Crystal	Method	Interface energy [J/m²]
TiC deposited on BeTe (110)	r2SCAN meta-GGA	0.603
V deposited on InAlAs$_{2}$ (110)	r2SCAN meta-GGA	0.462